First-principles data

Calculations on Ca2Ni6Cu3Ag (space group Imm2) with r2SCAN meta-GGA yield an electronic density of states near the Fermi level (within about 0.4 eV) of 0.936 states/eV per atom.

Calculations on Cr4AgHgSe8 (space group F-43m) (spins parallel) with HISS yield a magnetization M of 0.8 μB per atom.

Calculations on InWN3 (space group Pmc21) (+2% biaxial strain in the (001) plane) with DFT (PBEsol) yield a V/N of 13 Å³ per atom.

Calculations on AuAlOSe (space group P4/nmm) with HSE06 hybrid DFT yield an electronic density of states near the Fermi level (within about 0.2 eV) of 0.094 states/eV per atom.

Calculations on WAu2Ni2 (space group C2/m) with MACE-MPA-0 (machine-learned potential) yield a B_0 of 211 GPa.

With DFT-LDA, we obtain for Ti2Co3Ir (space group R-3m) (+1.12% shear strain between [11-20] and [0001]) an electronic density of states near the Fermi level (within about 0.2 eV) of 1.412 states/eV per atom.

With DFT (PBEsol), we obtain for Sc2GaAlN4 (space group I-4) (+1.5% uniaxial strain along [110]) a static dielectric constant of 12.

Calculations on La3CdO (space group Pm-3m) with HSE06 hybrid DFT (remark: doubtful: it includes the strain energy of another functional's geometry) yield a formation energy from the elements of -1.4 eV per atom.

Calculations on Co6ZnGe (space group P4/mmm) (spins ferromagnetic) with r2SCAN meta-GGA yield a magnetization M of 1.2 μB per atom.

With N12, we obtain for Ba2ZnAl (space group Imm2) (-0.75% biaxial strain in the (100) plane) a calculated energy gap of 0.0 eV.

With DD-RSH-CAM, we obtain for CsRbLa2O4 (space group P-6m2) (-3% uniaxial strain along [1-100]) a calculated energy gap of 5.5 eV.

With WC, we obtain for SrPbHgO2Cl2 (space group Cm) a formation energy from the elements of -1.7 eV per atom.

Calculations on Ge4OF6 (space group R3) with r2SCAN+rVV10 yield a formation energy from the elements of -2.0 eV per atom.

With HSE06 hybrid DFT, we obtain for SnTe (space group P63/mmc) (started as wurtzite) a calculated lowest direct bandgap of 0.733 eV and a median photon energy of the optical transitions of 1.930 eV. Experiment gives SnTe (Fm-3m) a band gap of 0.18 eV.

Calculations on CdHg2Zn2S5 (space group R3m) (at 8 GPa) with HSE06 hybrid DFT yield a V/N of 21 Å³ per atom.

Calculations on PbAs2S4 (space group R-3m) with r2SCAN+rVV10 yield a CBM effective mass of 0.23 m₀.